When a Ge-for-Bi substitution in mullite-type Al4Bi2O9 (1/4 substitution) is calculated with DFT (PBEsol), the cell spin magnetic moment is 1 μ_B and the largest single-site spin moment (m_max) is 0.166 μ_B. We ran DFT (PBEsol) on GaSiTi6 (P-6m2) and found that its DOS near EF (about ±0.4 eV) is 0.980 states/eV per atom.